Q: What does scalar-relativistic PBE0 give for a neutral Ni atom interacting with a neutral I atom in vacuum (lowest-energy spin-unrestricted solution found) (remark: unlike r2SCAN's)?
A: The N_α − N_β at R = 0.35 Å is 3.

Task: estimate the transition-state theory on rev-vdW-DF2//r2SCAN+rVV10 result for the reaction O-H* + Ru(EtCp)2 → O-Ru(EtCp)* + EtCpH (Ru(EtCp)2 = bis(ethylcyclopentadienyl)ruthenium) at a full inhibitor layer of (dimethylamino)trimethylsilane (bound by SiMe3(NMe2) + H* → SiC3H9* + C2H7N; 3.4 per nm²), less one molecule per cell, on a-TiO₂ with an OH site density of 4.1 sites/nm² (1.46 nm² supercell, gas pressure 10 Pa) (remark: not checked against measurements; one patch of a glass that a learned potential made; with estimated vibrations).
Answer: Arrhenius E_a of the reaction from the adsorbed state at 250 °C 2.04 eV, log k (base 10, k in s⁻¹) for the surface reaction from the adsorbed state at 250 °C -7.0, log10 k_r (reverse reaction, k_r in s⁻¹) at 250 °C 3.8, E_a for desorption of the gaseous product (Arrhenius, 250 °C) 1.23 eV, lg(k_des/s⁻¹) for gaseous product desorption, T = 250 °C 6.4 and log10 of the reaction probability per surface collision at 250 °C -17.7

Task: estimate the r²SCAN result for a B interstitial defect in titanium aluminide (TiAl) (P4/mmm, no. 123) (ground-state configuration, B adjacent to 2 Al and 4 Ti) (remark: run without spin, though r2SCAN would give the crystal moments; rough, from a coarse k-mesh).
Answer: relaxation volume 9.5 Å3

Task: estimate the LAK + Landauer transport result for the hcp Ru(0001) / 7.3 F atoms per nm² / CsCl-type NiAl(110) junction (listed bottom to top, 13:7 surface-cell match, strain ≤ 1.1%, close-packed rows parallel) (remark: the same calculation in r2SCAN missed its lab check on sharp joins of pure metals; an idealized interface; a lower structure may exist).
Answer: ASR (area-specific resistance) 2.04 fΩ m², average reflection probability R for electrons incident from the lower Ru side 79.2 %, average reflection probability of electrons arriving from the overlying NiAl 65.4 % and G/A (Landauer) 0.3537 ×10¹⁵ S/m²

Q: What does transition-state theory on rev-vdW-DF2//r2SCAN+rVV10 give for the reaction [C5H7O2]* + Hf(MeCp)2Me2 → Me* + [C5H7O2]Hf(MeCp)2Me (Hf(MeCp)2Me2 = dimethylbis(methylcyclopentadienyl)hafnium) at a full inhibitor layer of acetylacetone (enol) (bound by Hacac + NH2* → C5H7O2* + NH3; 3.4 per nm²) on a-Si₃N₄ with 4.3 NH₂/nm² and 4.3 NH/nm² (1.16 nm² supercell, gas pressure 10 Pa) (remark: not checked against measurements; from a constrained structure, not a true saddle; its edge-sharing tetrahedra may be unusually reactive; one patch of a glass that a learned potential made; the slab has a lower form; with estimated vibrations)?
A: The Arrhenius E_a of the reaction from the adsorbed state at 250 °C is 4.34 eV, the log k (base 10, k in s⁻¹) for the surface reaction from the adsorbed state at 250 °C is -30.5 and the log10 of the reaction probability per surface collision at 250 °C is -43.4.

Task: estimate the PBEsol on HSE06 geometries result for a H interstitial defect next to B incorporated on the Si sublattice in 4H-silicon carbide (P6₃mc, no. 186) (4H polytype, charge -1, spin 1/2, on the hexagonal site of Si, about C3v symmetry, nucleus: C with 4 Si at 1.88 to 1.89 Å, 3.55 Å from the atom with the most spin, mean of 3 alike).
Answer: carbon-13 contact hyperfine coupling 23.4 MHz, dipolar ¹³C hyperfine coupling constant T (A∥ = a_iso + 2T) 0.18 MHz and net spin within the atom's Voronoi cell 0.004 electrons

Task: estimate the ωB97M-V//PBE0-D3(BJ) result for the gas-phase reaction SiH2(CH3)2 → Si(CH3)2 + H2 (remark: this method missed its lab check on main-group barriers).
Answer: one-step enthalpy of activation, 298 K 273.6 kJ/mol

Q: What does transition-state theory on ωB97M-V//r2SCAN+rVV10 give for the reaction [C4H10O3Si]H* + HfCp(NMe2)3 → [C4H10O3Si]Hf(C5H5)(NMe2)2* + HNMe2 (HfCp(NMe2)3 = (cyclopentadienyl)tris(dimethylamido)hafnium) at a full inhibitor layer of butyltrihydroxysilane (bound by Si(nBu)(OH)3 + OH* → SiC4H11O3* + H2O; 4.2 per nm²), less one molecule per cell, on a-HfO₂ with an OH site density of 6.7 sites/nm² (1.19 nm² supercell, gas pressure 10 Pa) (remark: not checked against measurements; an unconfirmed saddle; one patch of a glass that a learned potential made; the reference layer relaxed to a lower form; with estimated vibrations)?
A: The Arrhenius E_a of the reaction from the adsorbed state at 250 °C is 0.24 eV, the log k (base 10, k in s⁻¹) for the surface reaction from the adsorbed state at 250 °C is 8.7, the log10 k_r (reverse reaction, k_r in s⁻¹) at 250 °C is 5.7 and the log10 of the reaction probability per surface collision at 250 °C is -1.1.

Q: What does r2SCAN+rVV10 give for the reaction HfCl4 → HfCl3* + Cl* at a full inhibitor layer of butanal (bound by butanal → C4H7O* + ½ H2; 5.6 per nm²) on TiN(100) (clean surface) (surface cell area 1.78 nm²) (remark: an unconfirmed saddle; other bonds change too)?
A: The QTAIM charge of the reacting Hf atom at the transition state is 2.53 e and the QTAIM charge of the reacting Cl atom at the transition state is -0.67 e.

Q: What does HSE06-D3(BJ)//r2SCAN+rVV10 with a ωB97M-V cluster correction give for the etch step (*O)3SiF + FNO(g) → (*O)2SiF2 + *ONO (FNO breaking the Si-O back bond) on α-cristobalite SiO₂(101) with a surface fluorine density of 4.9 nm⁻² (cell area 1.63 nm²) (remark: r2SCAN+rVV10 missed its lab check on barriers; a lower path may exist)?
A: The forward barrier from the adsorbed state is 0.68 eV, the TS energy relative to isolated reactants is 0.48 eV, the energy barrier for the reverse reaction is 0.05 eV and the overall energy barrier (largest rise from any state to a later one) is 0.70 eV.

Q: What does DD-r2SCAN give for a vacancy of N in wurtzite AlN (P63mc) (net spin 0 μB at charge -1 and 1 μB at charge -2) (remark: the spin is unsure; a lower electronic state was found; such values missed their lab check)?
A: The free-to-bound emission linewidth at 0 K (hole capture in charge state -2) is 0.42 eV.

Q: What does HSE give for V_O in a-In-Ga-O (In:Ga = 1:2) (O environment 1In + 2Ga, 9-site mean, E_F at the conduction band edge, with respect to ½O₂) (remark: a learned potential made the glass; not checked against measurements; some of its traps are shallow in r2SCAN, and may ionise in a larger cell)?
A: The energy required to form the defect in charge state 0 is 3.67 eV.

Task: estimate the optB88-vdW on rev-vdW-DF2 geometries result for an ordered monolayer of the alkene C8H8 (Si-H* + R-CH=CH2 → Si-CH2CH2R*, R = phenyl) on H–Si(111) (one H on each surface Si) (3.13 molecules per square nanometre, with 2 in the computational cell) (remark: not checked against measurements).
Answer: per-molecule reaction energy ΔE_r (from the uncoated surface and gaseous reactant, ΔE_r < 0 favorable) -1.67 eV

Q: What does CCSD(T)//ωB97X-D3(BJ) give for the gas-phase dissociative electron attachment e⁻ + ScMe → Sc + CH3⁻ (remark: not checked against measurements)?
A: The thermodynamic energy threshold E_thr at 0 K is 2.30 eV.

Q: What does B2GP-PLYP-D3(BJ)//ωB97X-D3(BJ) give for gaseous AlMe2(NEtMe) (name: (ethylmethylamido)dimethylaluminium) (remark: not checked against measurements)?
A: The adiabatic ionisation potential (AIP) is 7.61 eV.

Q: What does harmonic transition-state theory on rev-vdW-DF2 give for the step in which adsorbed NH₃ and adsorbed Cl react to give adsorbed NH₂ and adsorbed HCl on Al/Ir-terminated IrAl(110) (remark: this method missed its lab check on barriers; a lower minimum lies just before the saddle)?
A: The common logarithm of the rate constant of the forward reaction in s⁻¹ per site, at 200 °C and unit coverages is -1.5, the common logarithm of the rate constant of the forward reaction in s⁻¹ per site, at 300 °C and unit coverages is 0.7 and the common logarithm of the rate constant of the forward reaction in s⁻¹ per site, at 400 °C and unit coverages is 2.4.

Q: What does r2SCAN-D4/SMD//B3LYP-D4 give for aqueous-phase scission of the silicon–oxygen bond in Si(OSiH₃)(OH)₂-OH (a molecular model for SiO₂) by the HF₂⁻ ion (with 3 extra explicit water molecules and 1 M etchant, via an associative route) (remark: this method missed its lab check)?
A: The reactant-complex free energy at 25 °C, referenced to the free reactants is -7.8 kJ/mol, the ΔG at 25 °C from the separated reactants to the first transition state (Si–F bond formation with hydrogen transfer) is 36.1 kJ/mol, the ΔG of the first intermediate (adduct) vs. separated reactants at 25 °C is 23.1 kJ/mol, the free energy at 25 °C of the second activated complex (2 hydrogen transfers) relative to the sum of the individual reactant free energies is 25.2 kJ/mol, the G(INT2, adduct) − G(separated reactants) at 25 °C is 19.0 kJ/mol and the Gibbs free energy change from the isolated reactants to transition state 3 (silicon–oxygen bond scission) at 25 °C is 24.2 kJ/mol.

Task: estimate the r2SCAN + SOC result for Lu₃Ge₄ (Cmcm, no. 63) (crystal structure from r²SCAN, cell edges a, b, c in order of increasing length).
Answer: Sharvin conductance per unit area through the (001) plane 0.288 ×10¹⁵ S/m², Sharvin conductance per unit area through the (100) plane 0.316 ×10¹⁵ S/m², Sharvin conductance per unit area through the (010) plane 0.248 ×10¹⁵ S/m², Sharvin conductance per unit area through the (110) plane 0.309 ×10¹⁵ S/m², Sharvin conductance per unit area through the (101) plane 0.314 ×10¹⁵ S/m² and Sharvin conductance per unit area through the (011) plane 0.250 ×10¹⁵ S/m²

Task: estimate the optB88-vdW//rev-vdW-DF2 result for the Si-terminated hexagonal MoSi₂(101̄1) surface with a layer of adsorbed F atoms (supercell area of 1.07 nm²) (remark: not checked against measurements; the surface itself rearranges).
Answer: average formation energy per adsorbed species at 3.7 per square nanometre, relative to F₂ in the gas phase -4.00 eV, average formation energy per adsorbed species at 7.5 per square nanometre, relative to F₂ in the gas phase -4.04 eV and average formation energy per adsorbed species at 11.2 per square nanometre, relative to F₂ in the gas phase -4.05 eV

Q: What does HSE06-D3(BJ)//r2SCAN+rVV10 give for a neutral Ga atom on Si's site in 2×1-reconstructed clean Si(001) (2.36 nm² supercell) (remark: r2SCAN+rVV10 missed its lab check; its electronic state is in doubt; may include the trapping of the dopant's carrier)?
A: The surface-layer segregation energy, referenced to the ninth layer, negative if favourable is -1.40 eV, the ΔE(9→2), negative when favorable is -0.76 eV, the segregation energy from the ninth to the third atomic layer (between the dimer rows), negative if favourable is -0.60 eV, the layer-9-to-layer-3 segregation energy, beneath-dimer-row position, negative values favour segregation is -0.75 eV, the ΔE(9→4) between dimer rows, negative when favorable is -0.44 eV and the energy of the atom in the sixth layer relative to the ninth layer is -0.21 eV.

Task: estimate the r2SCAN+rVV10 on r2SCAN geometries result for one additional Cu atom in an amorphous SiOₓ network with x = 1.75 (0 charge state, average over supercells) (remark: not checked against measurements; the glass is a bond-switching model).
Answer: energy barrier to migrate 10 Å from the most stable site 0.75 eV

Task: estimate the r2SCAN+rVV10 result for a C atom (in C2H3; bonded to H and C, and to 3 Ru of the surface) of reacted C2H2 (turned into C2H3 (with H from the slab, on Ru)) on Ru(0001) slab with H adatoms in threefold fcc sites at full monolayer coverage (surface coverage 0.99 nm⁻²) (remark: other products may be lower).
Answer: d_C-H 1.14 Å, r(C-C) 1.40 Å, shortest C–Ru bond length to the surface 2.01 Å, longest C–Ru bond length to the surface 2.30 Å and height above the topmost non-hydrogen atom of the adsorbate-free surface 1.6 Å

Task: estimate the HSE06 ΔSCF on r2SCAN geometries result for an In atom (neighbours O at 2.03, 2.04, 2.22 and 2.60 Å; H at 1.80 Å; nearest metal In at 3.32 Å; 1.8 Å from the defect) at an O vacancy holding one H (charge +1; as H on metal; the missing O was bonded to 4 In; nearest metals In at 2.0 Å, In at 2.1 Å, In at 2.2 Å, In at 2.8 Å and In at 3.7 Å) in amorphous In-Ga-Zn oxide (In:Ga:Zn = 4:1:1) (remark: not checked against measurements; a learned potential made the glass; without the cell's charged background, about 0.2 eV higher per unit of positive charge).
Answer: In 3d chemical shift in binding energy, referenced to the average of all In sites in the defect-free film 0.30 eV

Task: estimate the r2SCAN+rVV10 result for wurtzite Zn0.67Mg0.33O with Na on 4.17% of the cation sites and compensating vacancies on 2.08% of the O sites (stress-free, one quasi-random Zn30Mg16Na2O47 cell).
Answer: average Born effective charge of O perpendicular to the c axis -1.95 e and average Born effective charge of O along the c axis -2.01 e

Q: What does HSE06 on r2SCAN+rVV10 geometries give for monoclinic (P21/c) Hf0.5Zr0.5O2 with La on 6.25% of the cation sites and compensating vacancies on 1.56% of the O sites (clamped to the polar phase's (001) plane at -3% biaxial strain, in its own lowest orientation, one quasi-random Hf15Zr15La2O63 cell) (remark: not checked against measurements)?
A: The highest occupied level relative to that of the polar Pca2_1 film, aligned at the anions is -0.02 eV and the conduction band minimum relative to that of the polar Pca21 film (aligned at the anions) is -0.17 eV.

Q: What does r2SCAN-D4//ωB97X-D3(BJ) give for the gas-phase electron-impact dissociative ionization TaF₄Cl + e⁻ → F⁺ + TaF₃Cl + 2e⁻ (remark: not checked against measurements)?
A: The thermodynamic energy threshold E_thr at 0 K is 23.52 eV.

Task: estimate the r2SCAN-D4//ωB97X-D3(BJ) result for the gas-phase dissociative electron attachment e⁻ + GeMe(NH2)3 → GeMe(NH2)2⁻ + NH2 (remark: not checked against measurements).
Answer: thermodynamic energy threshold E_thr at 0 K 2.22 eV

Q: What does HSE give for Mn incorporated on the Zn sublattice in zinc oxide (ZnO) (charge +2, spin 3/2, about Cs symmetry, nucleus: Zn with 4 O at 1.93 to 2.13 Å, 3.32 Å from the atom with the most spin, mean of 2 alike)?
A: The C_Q(⁶⁷Zn) is 25.6 MHz, the η is 0.15, the net spin within the atom's Voronoi cell is 0.004 electrons, the spin-up minus spin-down s occupation in the atom's PAW sphere is 0.002 electrons and the spin-up minus spin-down p occupation in the atom's PAW sphere is 0.002 electrons.

Task: estimate the GGA-PBEsol result for 5-atom Mo cluster on the Ta(110) surface (unreacted adsorbed state) (remark: the same calculation in r2SCAN+rVV10 missed its lab check).
Answer: energy of the heaped or upright form less the flat-lying form 1.19 eV

Q: What does PBEsol on HSE06 geometries give for the model's 18 O atoms bonded to three In in the amorphous In2O3 in a stack of a-HfO₂/a-In₂O₃ stack (remark: atoms' shifts narrowly missed their lab check; one small model of the interface)?
A: The mean O 1s chemical shift (initial state) from the average binding energy in the bulk-like region of the amorphous In₂O₃ is -0.30 eV, the min ΔE_B(O 1s, initial state) relative to the amorphous In₂O₃ interior mean is -0.84 eV and the highest initial-state O 1s CLS from the average line in the interior of the amorphous In₂O₃ is 0.07 eV.

Task: estimate the ωB97M-V//PBE0-D3(BJ) result for gaseous AsCl2.
Answer: ground-state 2S+1 2

Q: What does rev-vdW-DF2 give for a 5-layer stack of WSe2 in AbA CaC BcB CbC BaB stacking (stacking listed bottom to top, anions in uppercase) (remark: not checked against measurements)?
A: The out-of-plane distance between the interfacial atomic planes of layers 1 and 2 from the bottom is 3.185 Å, the out-of-plane distance between the interfacial atomic planes of layers 2 and 3 from the bottom is 3.186 Å, the out-of-plane distance between the interfacial atomic planes of layers 3 and 4 from the bottom is 3.178 Å and the out-of-plane distance between the interfacial atomic planes of layers 4 and 5 from the bottom is 3.186 Å.